Relaxed structures from a DFT study of Nb on Hf's site near the interface of amorphous HfO2 on amorphous SiO2

They can include metastable forms and reference structures, such as a clean host or a free molecule. Learned potentials proposed many of the starting structures, and made any amorphous part.

A periodic cell (Hf39NbO150Si35, charge -1, net moment 2 μB), relaxed in r2SCAN:
225
Lattice="11 0 0 0 11 0 0 0 24.3671" pbc="T T T"
O 6.999 3.691 0.001
Si 8.045 2.459 0.192
Hf 7.777 7.376 0.257
O 1.085 3.512 0.571
O 0.766 8.946 0.597
O 7.137 1.315 0.977
O 9.304 2.941 1.113
Hf 4.091 7.505 1.057
Hf 10.528 4.823 1.212
O 1.958 0.325 1.435
O 5.982 7.658 1.36
O 8.855 8.697 1.481
Hf 0.076 10.606 1.53
O 4.208 1.078 1.616
O 8.581 5.904 1.557
Hf 7.483 10.252 1.646
O 9.194 0.229 2.026
Hf 2.383 2.339 1.98
O 0.559 6.02 2.388
O 3.071 8.876 2.428
O 4.254 3.398 2.593
O 3.259 6.46 2.556
Hf 5.742 1.999 2.747
O 5.82 10.823 2.804
O 0.258 1.522 2.854
O 7.396 3.094 2.997
O 0.161 9.161 3.039
Hf 9.293 2.011 3.122
Hf 3.692 10.627 3.061
O 9.795 4.221 3.264
Hf 7.849 5.052 3.302
O 1.631 3.628 3.392
Hf 1.64 7.698 3.454
Hf 9.332 8.291 3.452
O 7.561 9.267 3.464
O 5.937 5.515 3.728
O 2.716 1.214 3.809
Hf 3.964 5.059 3.796
O 8.14 0.698 4.296
Hf 0.37 5.021 4.407
O 8.265 6.738 4.423
O 10.814 7.079 4.492
O 5.468 1.527 4.693
O 2.152 5.981 4.765
Hf 6.447 10.228 4.844
Hf 1.202 2.015 4.908
O 4.4 10.021 4.859
O 10.03 2.39 5.111
O 2.121 8.705 5.141
O 9.432 9.111 5.333
O 3.9 3.83 5.41
O 0.29 0.223 5.452
O 7.618 4.458 5.5
O 6.068 8.26 5.484
O 4.438 6.309 5.62
Hf 6.5 6.31 5.751
O 1.266 3.842 5.856
Hf 9.224 0.284 5.969
O 10.161 5.283 6.127
Hf 4.017 8.38 6.168
Hf 9.788 7.298 6.293
Hf 4.461 2.126 6.363
O 2.452 1.58 6.551
Hf 9.057 3.58 6.565
O 7.303 10.609 6.622
Hf 2.744 5.102 6.685
Hf 0.969 9.872 6.746
O 8.419 1.753 7.104
O 8.004 6.822 7.132
O 0.427 7.941 7.247
O 2.824 9.673 7.417
O 4.91 0.445 7.483
O 5.943 2.792 7.613
O 3.168 6.967 7.551
O 9.919 10.207 7.586
O 5.076 8.678 7.906
O 0.011 2.958 8.027
O 3.419 3.572 7.976
O 1.264 5.46 8.101
O 5.818 5.694 8.079
Hf 6.814 0.898 8.2
O 0.987 0.236 8.362
Hf 1.785 2.054 8.476
O 8.789 4.154 8.493
Hf 1.672 7.386 8.87
Hf 7.78 5.944 8.973
Hf 4.033 10.28 8.984
Hf 5.111 3.925 9.245
Hf 10.83 4.543 9.234
O 9.765 6.398 9.321
Hf 4.895 7.302 9.34
O 3.335 1.188 9.514
Hf 10.262 10.629 9.52
O 8.459 1.018 9.593
O 6.127 10.375 9.573
O 3.202 8.446 9.727
O 0.446 8.876 9.707
O 3.804 5.71 9.934
O 6.931 7.495 9.85
O 5.974 2.103 10.054
O 6.88 4.524 10.2
O 1.42 3.5 10.263
Hf 8.004 2.793 10.532
O 1.08 6.252 10.576
O 9.067 9.205 10.558
O 0.077 0.933 10.745
O 9.851 3.612 10.89
Hf 10.39 7.615 10.944
O 4.024 3.564 11.021
Hf 7.093 9.297 10.963
O 5.157 8.27 11.313
O 3.928 10.523 11.289
Hf 4.249 1.6 11.394
Hf 2.598 4.984 11.431
Hf 0.311 2.519 11.812
O 9.028 6.579 12.043
Si 4.209 9.235 12.22
O 7.346 10.788 12.198
O 2.415 1.823 12.325
O 7.919 2.314 12.409
O 0.286 8.105 12.605
O 5.476 1.515 12.928
O 1.036 4.261 12.927
O 3.505 5.831 12.982
O 7.283 8.171 13.031
O 2.959 8.604 13.037
Si 7.036 1.109 13.059
Si 8.421 7.051 13.436
O 5.21 9.697 13.448
O 0.313 1.76 13.673
Si 1.862 1.358 13.804
O 2.047 10.795 14
Si 0.051 7.681 14.131
Si 6.17 8.634 14.178
O 9.664 4.12 14.275
Si 0.254 4.578 14.348
O 7.747 5.869 14.303
Si 4.34 5.985 14.342
O 5.363 7.263 14.418
O 9.459 7.84 14.416
Si 2.361 9.288 14.394
O 0.421 6.166 14.484
O 7.483 0.86 14.603
O 5.116 4.571 14.584
O 2.765 2.139 14.877
O 1.028 8.617 15.004
Si 8.455 4.716 15.201
O 7.038 9.347 15.352
O 3.451 9.264 15.588
O 3.452 6.215 15.7
O 7.254 3.772 15.791
O 0.795 3.987 15.75
Si 7.674 10.813 15.799
Si 5.626 3.87 15.958
O 4.942 2.419 16.249
O 9.225 10.856 16.33
Si 3.384 1.977 16.358
O 9.253 5.354 16.459
O 0.302 1.56 16.665
O 3.06 0.493 16.895
Si 0.919 3.034 17.04
O 6.82 0.258 17.096
Si 3.345 9.921 17.059
O 5.077 4.795 17.196
Si 4.179 6.16 17.153
O 2.514 2.939 17.338
Si 10.103 0.734 17.387
O 5.253 7.351 17.39
O 4.727 9.858 17.815
O 2.325 9.032 17.949
Si 8.939 5.728 17.993
O 7.562 6.503 18.033
O 9.2 1.89 18.118
Si 6.166 10.337 18.234
O 3.07 6.426 18.299
O 0.178 3.53 18.412
Si 6.415 7.479 18.51
O 7.014 8.98 18.497
O 10.123 6.623 18.6
O 10.775 10.809 18.556
O 8.718 4.376 18.837
Si 9.713 3.134 19.027
Si 2.596 7.825 19.01
O 6.014 0.147 19.608
O 1.26 7.477 19.789
Si 10.681 7.317 19.943
O 8.63 10.973 19.86
O 5.908 7.053 19.991
Si 10.115 10.384 19.984
O 3.679 8.368 20.096
O 10.05 8.791 20.139
Si 7.265 0.379 20.587
O 9.668 2.839 20.637
O 7.225 1.942 20.926
Si 4.748 7.562 21.013
O 10.341 6.417 21.24
O 10.861 0.049 21.265
Si 8.371 2.829 21.628
O 3.923 6.332 21.649
O 7.718 4.273 21.905
O 7.235 10.416 21.857
O 5.425 8.503 22.142
O 1.005 2.034 22.599
O 5.106 4.251 22.649
Si 0.451 0.499 22.699
O 2.449 4.31 22.667
O 0.93 7.79 22.7
Si 3.808 5.218 22.821
Si 10.514 6.909 22.791
Si 6.109 9.812 22.819
O 1.777 10.455 22.955
O 8.662 2.13 23.077
Si 6.627 4.617 23.068
O 5.023 10.954 23.109
O 9.219 7.715 23.269
O 6.77 6.151 23.441
Si 1.852 3.075 23.524
Si 1.631 8.891 23.642
O 10.667 5.648 23.809
O 10.592 0.267 24.015
O 3.225 8.78 24.012
O 3.037 2.243 24.246
O 3.801 5.949 24.248
O 6.949 9.413 24.168
Nb 3.45 0.126 24.257

A periodic cell (Hf39NbO150Si35, charge -3, net moment 2 μB), relaxed in r2SCAN:
225
Lattice="11 0 0 0 11 0 0 0 24.3671" pbc="T T T"
Nb 3.594 0.009 -0.001
O 7.028 3.69 0.025
Si 8.051 2.438 0.209
Hf 7.788 7.395 0.244
O 0.725 9.02 0.505
O 1.097 3.48 0.566
O 7.145 1.31 0.99
O 9.323 2.916 1.117
Hf 4.124 7.735 1.082
Hf 10.558 4.788 1.206
O 6.06 7.74 1.382
O 2.023 0.315 1.549
O 8.819 8.681 1.493
Hf 0.098 10.637 1.523
O 4.281 1.216 1.636
O 8.613 5.891 1.55
Hf 7.364 10.213 1.605
Hf 2.478 2.345 1.948
O 9.158 0.173 2.018
O 0.596 5.989 2.378
O 2.936 8.852 2.494
O 4.27 3.477 2.629
O 3.321 6.514 2.553
Hf 5.745 2.031 2.813
O 0.223 1.448 2.912
Hf 3.704 10.617 2.895
O 5.881 10.938 2.894
O 7.418 3.117 3
O 0.149 9.132 3.008
Hf 9.279 1.959 3.109
O 9.801 4.215 3.263
Hf 7.883 5.063 3.276
O 1.58 3.592 3.367
Hf 9.314 8.327 3.437
Hf 1.617 7.662 3.451
O 7.531 9.275 3.48
O 5.974 5.561 3.737
O 2.801 1.269 3.818
Hf 3.999 5.132 3.781
O 8.16 0.696 4.332
Hf 0.381 4.977 4.397
O 8.267 6.751 4.436
O 10.781 7.042 4.467
O 5.532 1.571 4.788
O 2.154 5.96 4.763
O 4.398 9.966 4.794
Hf 6.429 10.252 4.848
Hf 1.237 1.986 4.852
O 10.024 2.389 5.121
O 2.072 8.656 5.204
O 9.468 9.12 5.346
O 3.946 3.877 5.433
O 0.306 0.223 5.477
O 7.613 4.461 5.51
O 6.097 8.28 5.529
O 4.438 6.358 5.611
Hf 6.506 6.339 5.716
O 1.297 3.813 5.855
Hf 9.24 0.296 5.979
O 10.181 5.258 6.143
Hf 4.01 8.413 6.137
Hf 9.78 7.276 6.259
Hf 4.466 2.155 6.369
Hf 9.047 3.576 6.539
O 2.472 1.572 6.555
O 7.318 10.608 6.645
Hf 2.751 5.105 6.665
Hf 0.961 9.831 6.726
O 8.422 1.757 7.125
O 8.01 6.796 7.135
O 0.395 7.909 7.274
O 2.813 9.674 7.419
O 4.908 0.445 7.489
O 3.18 6.957 7.575
O 9.925 10.204 7.603
O 5.948 2.791 7.656
O 5.063 8.692 7.911
O 3.419 3.585 7.994
O 0.015 2.934 8.054
O 1.266 5.445 8.116
O 5.795 5.685 8.111
Hf 6.819 0.881 8.183
O 0.998 0.22 8.389
Hf 1.795 2.042 8.433
O 8.789 4.139 8.498
Hf 1.67 7.37 8.866
Hf 7.769 5.925 8.964
Hf 4.018 10.283 8.973
Hf 10.826 4.528 9.231
Hf 5.102 3.923 9.255
Hf 4.88 7.301 9.318
O 9.746 6.374 9.361
O 3.335 1.199 9.524
Hf 10.275 10.612 9.523
O 8.449 1.001 9.602
O 6.119 10.373 9.58
O 3.191 8.45 9.735
O 0.443 8.861 9.729
O 6.922 7.484 9.848
O 3.788 5.719 9.959
O 5.964 2.1 10.094
O 6.88 4.514 10.212
O 1.413 3.501 10.286
Hf 8.002 2.781 10.516
O 1.074 6.253 10.59
O 9.059 9.187 10.562
O 0.041 0.902 10.801
O 9.846 3.605 10.9
Hf 10.381 7.601 10.945
Hf 7.083 9.287 10.943
O 4.018 3.567 11.043
O 5.152 8.267 11.32
O 3.92 10.526 11.299
Hf 4.256 1.601 11.388
Hf 2.586 4.982 11.427
Hf 0.307 2.514 11.807
O 9.036 6.563 12.079
Si 4.2 9.233 12.217
O 7.331 10.761 12.212
O 2.413 1.82 12.334
O 7.918 2.296 12.4
O 0.272 8.106 12.617
O 5.472 1.504 12.943
O 1.023 4.264 12.942
O 3.494 5.828 12.993
O 7.269 8.154 13.037
O 2.942 8.609 13.033
Si 7.033 1.097 13.051
Si 8.413 7.049 13.454
O 5.189 9.688 13.461
O 0.309 1.778 13.689
Si 1.853 1.364 13.806
O 2.017 10.798 14.011
Si 0.032 7.681 14.136
Si 6.16 8.629 14.178
O 9.651 4.109 14.296
O 7.741 5.872 14.333
Si 4.33 5.98 14.346
Si 0.241 4.574 14.355
O 5.351 7.259 14.433
O 9.443 7.851 14.435
Si 2.339 9.29 14.387
O 0.39 6.165 14.497
O 7.495 0.859 14.596
O 5.113 4.569 14.595
O 2.762 2.134 14.886
O 1.013 8.613 15.01
Si 8.451 4.716 15.223
O 7.038 9.345 15.345
O 3.425 9.265 15.583
O 3.433 6.199 15.701
O 7.246 3.776 15.817
O 0.792 3.998 15.763
Si 7.674 10.812 15.793
Si 5.617 3.869 15.972
O 4.931 2.417 16.262
O 9.222 10.863 16.338
Si 3.371 1.975 16.368
O 9.265 5.352 16.471
O 0.291 1.575 16.665
O 3.042 0.492 16.906
O 6.81 0.258 17.078
Si 0.908 3.043 17.051
Si 3.328 9.917 17.056
O 5.057 4.789 17.207
Si 4.158 6.153 17.155
O 2.504 2.941 17.347
Si 10.09 0.755 17.396
O 5.229 7.346 17.373
O 4.727 9.847 17.769
Si 8.934 5.756 17.996
O 7.542 6.506 17.979
O 2.321 9.028 17.955
O 9.186 1.931 18.092
Si 6.155 10.333 18.216
O 3.046 6.418 18.294
O 0.169 3.541 18.423
Si 6.395 7.47 18.492
O 6.993 8.971 18.478
O 10.092 6.681 18.602
O 10.781 10.85 18.565
O 8.717 4.411 18.849
Si 9.695 3.154 19.036
Si 2.594 7.82 19.022
O 5.981 0.156 19.573
O 8.587 10.97 19.735
O 1.25 7.478 19.783
O 5.899 7.015 19.959
Si 10.67 7.346 19.96
Si 10.079 10.428 19.986
O 3.698 8.347 20.084
O 10.071 8.833 20.155
Si 7.248 0.327 20.553
O 9.628 2.843 20.632
O 7.218 1.876 20.945
Si 4.757 7.525 21.016
O 10.324 6.416 21.228
O 10.715 0.16 21.275
Si 8.339 2.793 21.642
O 3.921 6.291 21.615
O 7.286 10.26 21.726
O 7.657 4.226 21.895
O 5.464 8.416 22.144
O 1.049 2.074 22.519
Si 0.483 0.538 22.665
O 5.082 4.274 22.743
O 2.458 4.365 22.747
O 0.942 7.746 22.684
O 1.711 10.414 22.75
Si 10.532 6.886 22.794
Si 6.128 9.786 22.754
Si 3.809 5.288 22.896
O 5.075 10.938 22.918
O 8.654 2.113 23.086
Si 6.62 4.606 23.102
O 9.255 7.71 23.268
O 6.811 6.138 23.439
Si 1.885 3.06 23.517
Si 1.609 8.942 23.556
O 10.667 5.606 23.793
O 3.188 8.79 23.925
O 10.691 0.406 24.041
O 7.042 9.4 24.067
O 3.045 2.201 24.223
O 3.846 6.116 24.258

A periodic cell (Hf39NbO150Si35, charge -2, net moment 3 μB), relaxed in r2SCAN:
225
Lattice="11 0 0 0 11 0 0 0 24.3671" pbc="T T T"
O 7.017 3.685 0.004
Si 8.061 2.457 0.2
Hf 7.768 7.394 0.238
O 0.771 8.987 0.541
O 1.087 3.504 0.563
O 7.168 1.323 1.006
Hf 4.091 7.531 1.049
O 9.323 2.945 1.114
Hf 10.547 4.817 1.204
O 5.99 7.651 1.352
O 8.842 8.692 1.475
Hf 0.124 10.622 1.515
O 2.019 0.304 1.6
O 8.589 5.914 1.552
Hf 7.476 10.26 1.633
O 4.249 1.166 1.674
O 9.224 0.213 2.02
Hf 2.435 2.353 1.99
O 0.572 6.028 2.379
O 3.263 6.452 2.546
O 3.061 8.853 2.454
O 4.29 3.438 2.628
Hf 5.764 2.009 2.792
O 5.835 10.844 2.82
O 0.27 1.551 2.88
O 7.421 3.123 3
O 0.171 9.148 3.012
Hf 3.674 10.652 3.008
Hf 9.302 2.009 3.109
O 9.805 4.236 3.263
Hf 7.863 5.074 3.285
O 1.652 3.656 3.395
Hf 1.645 7.694 3.446
Hf 9.337 8.307 3.434
O 7.564 9.276 3.464
O 5.951 5.543 3.74
Hf 3.972 5.084 3.802
O 2.773 1.268 3.872
O 8.144 0.708 4.285
Hf 0.377 5.026 4.401
O 8.272 6.755 4.431
O 10.806 7.078 4.482
O 5.509 1.532 4.742
O 2.154 5.994 4.777
O 4.389 10.016 4.844
Hf 6.43 10.236 4.832
Hf 1.211 2.025 4.896
O 10.017 2.398 5.114
O 2.095 8.705 5.161
O 9.455 9.128 5.326
O 3.917 3.854 5.436
O 0.29 0.238 5.455
O 7.61 4.471 5.513
O 6.072 8.275 5.492
O 4.435 6.337 5.622
Hf 6.497 6.326 5.734
O 1.268 3.848 5.861
Hf 9.219 0.302 5.958
O 10.163 5.286 6.129
Hf 4.008 8.402 6.155
Hf 9.775 7.301 6.272
Hf 4.449 2.128 6.359
O 2.444 1.588 6.571
Hf 9.049 3.589 6.552
O 7.299 10.619 6.616
Hf 2.741 5.11 6.687
Hf 0.956 9.865 6.728
O 8.409 1.764 7.104
O 7.999 6.824 7.134
O 0.404 7.94 7.255
O 2.806 9.672 7.424
O 4.898 0.445 7.49
O 5.927 2.789 7.627
O 3.166 6.971 7.564
O 9.907 10.219 7.584
O 5.064 8.687 7.906
O 0.006 2.958 8.04
O 3.404 3.584 7.996
O 1.254 5.466 8.112
O 5.8 5.693 8.093
Hf 6.807 0.895 8.185
O 0.979 0.232 8.367
Hf 1.777 2.052 8.472
O 8.784 4.155 8.494
Hf 1.661 7.393 8.866
Hf 7.767 5.94 8.967
Hf 4.019 10.284 8.982
Hf 5.098 3.925 9.248
Hf 10.82 4.545 9.236
O 9.748 6.394 9.346
Hf 4.882 7.304 9.331
O 3.325 1.191 9.524
Hf 10.256 10.63 9.512
O 8.445 1.018 9.591
O 6.119 10.377 9.574
O 3.192 8.451 9.734
O 0.434 8.879 9.717
O 3.795 5.717 9.948
O 6.919 7.493 9.85
O 5.961 2.105 10.07
O 6.874 4.522 10.203
O 1.408 3.51 10.277
Hf 7.993 2.791 10.526
O 1.073 6.265 10.585
O 9.055 9.204 10.557
O 0.058 0.934 10.751
O 9.839 3.614 10.896
Hf 10.379 7.618 10.947
O 4.012 3.568 11.032
Hf 7.08 9.296 10.954
O 5.149 8.27 11.318
O 3.921 10.526 11.298
Hf 4.245 1.603 11.393
Hf 2.587 4.99 11.43
Hf 0.301 2.522 11.811
O 9.028 6.578 12.064
Si 4.199 9.235 12.222
O 7.331 10.778 12.207
O 2.406 1.82 12.328
O 7.911 2.307 12.406
O 0.27 8.118 12.615
O 5.467 1.514 12.936
O 1.026 4.263 12.933
O 3.494 5.83 12.991
O 7.271 8.165 13.037
O 2.946 8.606 13.038
Si 7.026 1.105 13.059
Si 8.412 7.053 13.449
O 5.195 9.694 13.457
O 0.303 1.765 13.677
Si 1.85 1.357 13.804
O 2.024 10.793 14.004
Si 0.035 7.685 14.136
Si 6.16 8.633 14.182
O 9.655 4.114 14.281
O 7.742 5.87 14.32
Si 4.331 5.983 14.347
Si 0.244 4.578 14.35
O 5.353 7.261 14.427
O 9.445 7.848 14.431
Si 2.345 9.288 14.395
O 0.4 6.168 14.485
O 7.475 0.861 14.605
O 5.112 4.57 14.589
O 2.758 2.129 14.88
O 1.017 8.613 15.012
Si 8.451 4.713 15.211
O 7.032 9.348 15.353
O 3.434 9.264 15.589
O 3.442 6.205 15.706
O 7.248 3.77 15.799
O 0.793 3.993 15.753
Si 7.67 10.813 15.8
Si 5.619 3.865 15.962
O 4.935 2.412 16.248
O 9.224 10.86 16.322
Si 3.376 1.971 16.361
O 9.259 5.343 16.465
O 0.299 1.566 16.657
O 3.052 0.49 16.905
Si 0.915 3.036 17.041
O 6.824 0.254 17.102
Si 3.34 9.916 17.063
O 5.066 4.785 17.201
Si 4.171 6.151 17.159
O 2.51 2.939 17.337
Si 10.097 0.742 17.382
O 5.248 7.339 17.384
O 4.736 9.848 17.786
Si 8.943 5.733 17.996
O 7.561 6.498 18.01
O 2.333 9.027 17.964
O 9.195 1.907 18.097
Si 6.166 10.327 18.236
O 3.064 6.418 18.304
O 0.177 3.529 18.414
Si 6.41 7.463 18.507
O 7.005 8.965 18.495
O 10.776 10.824 18.549
O 10.121 6.64 18.595
O 8.725 4.387 18.848
Si 9.709 3.135 19.029
Si 2.605 7.818 19.028
O 5.997 0.133 19.608
O 1.262 7.473 19.795
O 8.602 10.959 19.788
Si 10.681 7.325 19.946
O 5.907 7.016 19.978
Si 10.094 10.399 19.974
O 3.7 8.348 20.101
O 10.062 8.805 20.133
Si 7.259 0.33 20.586
O 9.658 2.821 20.63
O 7.231 1.887 20.953
Si 4.765 7.532 21.026
O 10.326 6.417 21.23
O 10.778 0.102 21.259
Si 8.371 2.791 21.637
O 3.926 6.302 21.64
O 7.284 10.31 21.807
O 7.713 4.236 21.895
O 5.472 8.43 22.157
O 1.058 2.03 22.541
Si 0.505 0.491 22.656
O 5.117 4.239 22.66
O 2.465 4.3 22.684
O 0.94 7.744 22.699
Si 3.82 5.209 22.836
Si 10.516 6.899 22.788
Si 6.101 9.808 22.786
O 1.762 10.386 22.78
O 5.029 10.942 22.953
O 8.676 2.112 23.09
Si 6.639 4.6 23.069
O 9.232 7.719 23.265
O 6.802 6.132 23.429
Si 1.867 3.05 23.522
Si 1.642 8.906 23.582
O 10.65 5.625 23.795
O 10.699 0.339 24.024
O 3.223 8.739 23.975
O 6.955 9.427 24.154
Nb 3.497 0.071 24.335
O 3.027 2.211 24.264
O 3.828 5.948 24.257

A periodic cell (Hf39NbO150Si35, charge -4, net moment 1 μB), relaxed in r2SCAN:
225
Lattice="11 0 0 0 11 0 0 0 24.3671" pbc="T T T"
O 7.022 3.678 0.006
Si 8.047 2.429 0.199
Hf 7.79 7.363 0.28
O 0.72 9.027 0.496
O 1.095 3.479 0.564
O 7.142 1.297 0.966
O 9.323 2.9 1.095
Hf 4.115 7.74 1.079
Hf 10.53 4.791 1.215
O 6.051 7.743 1.373
O 2.027 0.323 1.533
O 8.632 5.879 1.548
O 8.821 8.678 1.489
Hf 0.105 10.645 1.525
O 4.285 1.215 1.622
Hf 7.371 10.214 1.603
Hf 2.486 2.355 1.945
O 9.163 0.175 2.011
O 0.582 5.992 2.379
O 3.297 6.519 2.538
O 2.934 8.859 2.485
O 4.268 3.47 2.623
Hf 5.747 2.039 2.807
O 0.233 1.448 2.91
Hf 3.708 10.622 2.887
O 5.884 10.945 2.887
O 7.429 3.103 2.985
O 0.162 9.149 3.006
Hf 9.285 1.965 3.106
O 9.84 4.165 3.238
Hf 7.891 5.052 3.349
O 1.604 3.599 3.37
Hf 9.328 8.346 3.441
Hf 1.622 7.664 3.458
O 7.539 9.289 3.476
O 5.945 5.581 3.644
O 2.805 1.269 3.808
Hf 4 5.143 3.772
O 8.171 0.7 4.332
Hf 0.374 4.987 4.386
O 8.298 6.799 4.457
O 10.791 7.056 4.472
O 5.539 1.584 4.786
Hf 1.245 1.998 4.845
O 2.142 5.965 4.761
O 4.384 9.983 4.779
Hf 6.424 10.261 4.847
O 10.03 2.381 5.13
O 2.075 8.665 5.203
O 3.954 3.879 5.434
O 9.481 9.142 5.354
O 0.32 0.231 5.482
O 7.623 4.425 5.486
O 6.091 8.328 5.516
Hf 6.534 6.348 5.623
O 4.419 6.379 5.563
O 1.299 3.817 5.854
Hf 9.25 0.302 5.977
O 10.179 5.261 6.139
Hf 4.05 8.41 6.134
Hf 9.759 7.281 6.249
Hf 4.48 2.166 6.369
O 2.486 1.576 6.548
Hf 9.054 3.574 6.535
Hf 2.764 5.117 6.643
O 7.322 10.617 6.647
Hf 0.971 9.818 6.708
O 8.431 1.76 7.135
O 7.995 6.754 7.131
O 0.391 7.905 7.274
O 2.812 9.661 7.424
O 4.908 0.451 7.492
O 3.217 6.949 7.595
O 9.931 10.208 7.606
O 5.954 2.793 7.671
O 5.072 8.714 7.933
O 3.421 3.593 7.997
O 0.027 2.934 8.066
O 1.271 5.45 8.112
Hf 6.825 0.877 8.18
O 5.763 5.658 8.191
O 1.01 0.221 8.394
Hf 1.809 2.044 8.416
O 8.797 4.134 8.503
Hf 1.68 7.37 8.857
Hf 7.754 5.908 8.962
Hf 4.015 10.28 8.968
Hf 10.832 4.536 9.23
Hf 5.098 3.923 9.264
Hf 4.88 7.297 9.311
O 9.732 6.37 9.372
O 3.34 1.21 9.529
Hf 10.287 10.608 9.52
O 8.456 0.989 9.607
O 6.125 10.383 9.59
O 3.188 8.454 9.746
O 0.445 8.855 9.735
O 6.927 7.486 9.847
O 3.76 5.737 9.986
O 5.967 2.095 10.113
O 6.893 4.497 10.234
O 1.418 3.506 10.296
Hf 8.011 2.773 10.512
O 1.059 6.248 10.586
O 9.062 9.186 10.564
O 0.037 0.891 10.822
O 9.852 3.604 10.905
Hf 10.378 7.595 10.937
Hf 7.084 9.287 10.931
O 4.019 3.573 11.063
O 5.158 8.268 11.328
O 3.92 10.531 11.306
Hf 4.268 1.605 11.383
Hf 2.58 4.986 11.428
Hf 0.311 2.512 11.802
O 9.041 6.559 12.095
Si 4.199 9.234 12.214
O 7.328 10.743 12.231
O 2.417 1.818 12.339
O 7.929 2.282 12.401
O 0.273 8.096 12.618
O 5.476 1.502 12.952
O 1.013 4.266 12.953
O 3.482 5.83 13.01
O 7.263 8.146 13.046
O 2.937 8.614 13.03
Si 7.035 1.091 13.05
Si 8.412 7.05 13.462
O 5.178 9.684 13.472
O 0.31 1.785 13.695
Si 1.852 1.367 13.805
O 2.01 10.801 14.026
Si 0.027 7.677 14.135
Si 6.154 8.627 14.179
O 9.643 4.098 14.311
O 7.741 5.875 14.349
Si 0.233 4.57 14.359
Si 4.322 5.982 14.354
O 5.346 7.258 14.449
O 9.44 7.86 14.442
Si 2.333 9.289 14.383
O 0.371 6.161 14.514
O 7.493 0.862 14.604
O 5.109 4.571 14.608
O 2.761 2.133 14.891
O 1.012 8.607 15.01
Si 8.448 4.716 15.233
O 7.031 9.346 15.351
O 3.418 9.261 15.584
O 3.426 6.195 15.712
O 7.242 3.78 15.832
O 0.79 3.999 15.769
Si 7.67 10.811 15.793
Si 5.612 3.869 15.982
O 4.929 2.416 16.273
O 9.219 10.861 16.341
Si 3.368 1.972 16.372
O 9.267 5.349 16.48
O 0.289 1.573 16.668
O 3.041 0.49 16.912
O 6.813 0.255 17.086
Si 0.905 3.042 17.053
Si 3.326 9.913 17.054
O 5.049 4.786 17.219
Si 4.15 6.15 17.164
Si 10.085 0.756 17.396
O 2.501 2.937 17.353
O 5.221 7.343 17.379
O 4.728 9.844 17.761
Si 8.932 5.76 18.001
O 7.535 6.502 17.974
O 2.321 9.027 17.958
O 9.182 1.937 18.087
Si 6.153 10.328 18.218
O 3.038 6.416 18.303
O 0.168 3.54 18.426
Si 6.389 7.463 18.496
O 6.989 8.964 18.481
O 10.084 6.693 18.603
O 10.775 10.854 18.567
O 8.718 4.416 18.854
Si 9.693 3.156 19.037
Si 2.591 7.821 19.028
O 5.971 0.143 19.578
O 8.575 10.968 19.723
O 1.244 7.484 19.784
O 5.894 7.005 19.959
Si 10.663 7.352 19.967
Si 10.069 10.434 19.988
O 3.7 8.348 20.082
O 10.065 8.839 20.155
Si 7.241 0.326 20.554
O 9.624 2.841 20.629
O 7.213 1.88 20.923
Si 4.756 7.524 21.02
O 10.312 6.418 21.225
O 10.7 0.173 21.27
Si 8.33 2.793 21.636
O 3.912 6.294 21.611
O 7.295 10.265 21.729
O 7.649 4.226 21.882
O 5.475 8.418 22.133
O 1.05 2.075 22.513
Si 0.479 0.542 22.662
O 5.077 4.277 22.727
O 2.452 4.365 22.735
O 0.925 7.747 22.678
O 1.697 10.409 22.726
Si 10.52 6.877 22.801
Si 6.137 9.784 22.761
Si 3.802 5.286 22.893
O 5.078 10.936 22.899
O 8.645 2.103 23.069
Si 6.615 4.607 23.097
O 9.239 7.692 23.274
O 6.803 6.137 23.433
Si 1.879 3.064 23.519
Si 1.601 8.943 23.547
O 10.671 5.59 23.778
O 3.181 8.787 23.908
O 10.688 0.409 24.035
O 7.044 9.397 24.069
O 3.051 2.21 24.211
O 3.841 6.115 24.251
Nb 3.594 0.013 24.353
